NpAgSb2 (P4/nmm) was studied in r2SCAN meta-GGA, where its Np spin moment magnitude (with SOC) equals 3.66 μB.
Within r2SCAN meta-GGA, O13 S2 Te2 Yb2 (P-1, No. 2) is found to have a theoretical bandgap of 0.90 eV.
La2 Na1 O6 W1 (P21/c, No. 14) was studied in HSE06 hybrid DFT, where its theoretical E_g (direct) equals 1.78 eV.
Within r2SCAN meta-GGA, TiTa3Co2 (Fmm2) is found to have a volume-normalized absorption cross section of a small nanosphere in water (400–700 nm) of 11 μm²/μm³ and a volume-normalized absorption cross section of a small nanosphere in water (700–1350 nm) of 3.7 μm²/μm³.
ordered Hg0.5Cd0.5Cl2 (C2/m, No. 12) was studied in r²SCAN with spin–orbit coupling, where its spin splitting ΔE_VB equals 0.00 meV, its valence-band spin-splitting strength α_v equals 0.00 eV Å, its spin-splitting energy ΔE (CB) equals 0.00 meV and its spin-splitting coefficient α for conduction electrons equals 0.00 eV Å.
Within r2SCAN meta-GGA, La3Ni2In4 (C2/m) is found to have a number of 5d electrons per lanthanum atom in filled states of 2.1, a DOS-weighted average of E − E_F over occupied La 5d states of -1.99 eV, a number of 4f electrons per lanthanum atom in filled states of 0.2, a DOS-weighted average of E − E_F over occupied La 4f states of -1.08 eV, a number of 3d electrons per nickel atom in filled states of 8.9 and a DOS-weighted average of E − E_F over occupied Ni 3d states of -1.37 eV.
ordered Ba1.5Sr0.5Cu (C2/m, No. 12) was studied in r²SCAN+rVV10, where its closest Cu–Cu contact distance equals 2.46 Å, its NN Sr–Cu separation equals 3.13 Å and its NN Ba–Cu separation equals 3.17 Å.
Au2 Zr1 (P6/mmm, No. 191) was studied in r2SCAN meta-GGA, where its imaginary part of the interband dielectric function at 0.5 eV equals 22, its imaginary part of the interband dielectric function at 0.75 eV equals 29, its imaginary part of the interband dielectric function at 1 eV equals 36, its imaginary part of the interband dielectric function at 1.25 eV equals 44, its imaginary part of the interband dielectric function at 1.5 eV equals 26 and its imaginary part of the interband dielectric function at 2 eV equals 22.
Within HSE06 hybrid DFT, perovskite PbRuO3 (Pnma) is found to have a theoretical band gap in one spin channel of 1.30 eV.
O4 Ti1 V1 (Pm, No. 6) was studied in r²SCAN+U, where its hole effective mass along the b axis equals 1.8 m_0, its effective hole mass along a direction tilted 5° from the c axis equals 8.2 m_0 and its hole effective mass m_h* at 5° from the (100) normal equals 40 m_0.
Al1 Mg2 Y1 (P4/mmm, No. 123) was studied in r2SCAN meta-GGA, where its CIELAB lightness L* equals 79, its color coordinate a* equals 0.00, its b* value equals 0.00 and its C*_ab equals 0.00.
Within r²SCAN+U, Br6 Pu2 Tl1 (P-31m, No. 162) is found to have an average net Bader charge per Tl atom of 0.75 e, an average net Bader charge per Pu atom of 1.75 e and an average net Bader charge per Br atom of -0.71 e.
Within r2SCAN meta-GGA, antimony-121 Mössbauer spectra of Co1 La1 Sb3 (Pbcm, No. 57) is found to have a ⟨δ⟩ relative to InSb of -0.24 mm/s.
NiSb2F8 (C2/c) was studied in r²SCAN+U, where its hole effective mass along the b axis equals 5.6 m_0, its effective hole mass along a direction tilted 16° from the c axis equals 7.6 m_0 and its hole effective mass m_h* at 16° from the (100) normal equals 11 m_0.
Ca3 Ge3 Ir2 (Cmcm, No. 63) was studied in r2SCAN meta-GGA, where its imaginary part of the interband dielectric function at 3 eV equals 9.0 and its imaginary part of the interband dielectric function at 5 eV equals 7.0.
Cu4 Fe1 Ge2 S7 (C2, No. 5) was studied in r2SCAN meta-GGA, where its hole effective mass at 18° from the c* axis equals 0.79 m_0, its hole effective mass along the b axis equals 1.9 m_0 and its hole effective mass m_h* at 18° from [100] equals 4.5 m_0.
Br1 Cu1 Hg1 Se1 (Pmma, No. 51) was studied in r²SCAN+rVV10, where its conduction-band effective mass equals 0.35 m_0.
F8 K1 Re1 (P4/nmm, No. 129) was studied in r2SCAN meta-GGA, where its mean K Bader volume equals 19.7 Å³, its mean Re Bader volume equals 7.5 Å³ and its mean F Bader volume equals 13.1 Å³.
Ac1 Np2 Rb3 S6 (C2/m, No. 12) was studied in r²SCAN+rVV10, where its J_s equals 0.26 T.
Cu4InAl (F-43m) was studied in r2SCAN meta-GGA, where its reflectance at a wavelength of 450 nm equals 69 %, its reflectance at a wavelength of 550 nm equals 73 %, its reflectance at a wavelength of 633 nm equals 75 % and its reflectance at a wavelength of 650 nm equals 76 %.
Al1 Mn1 Pt2 (I4/mmm, No. 139) was studied in r2SCAN meta-GGA, where its electronic density of states at the Fermi level N(E_F) equals 0.26 per eV per atom.
Within r²SCAN+U, BaSrNbWO6 (F-43m) is found to have a conduction-band effective mass of 0.69 m_0.
Within r²SCAN+rVV10 shifted to the HSE06 gap, Na3Ac2BiS6 (C2/m) is found to have an absorption threshold for vertical transitions at α = 1 μm⁻¹ of 3.87 eV, a theoretical optical absorption onset relative to E_g of 0.28 eV, an absorption threshold for vertical transitions at α = 10 μm⁻¹ of 3.92 eV, a direct absorption coefficient at 589 nm of 0.00 per μm and an ideal solar cell efficiency for a 0.5 μm thick absorber with direct absorption only of 0.1 %.
Al3 Ca4 Sn1 (Pmm2, No. 25) was studied in r2SCAN meta-GGA, where its stiffness coefficient c11 equals 96.2 GPa, its stiffness coefficient c12 equals 19.9 GPa, its stiffness coefficient c13 equals 18.0 GPa, its stiffness coefficient c22 equals 51.7 GPa, its stiffness coefficient c23 equals 27.3 GPa and its stiffness coefficient c33 equals 75.7 GPa.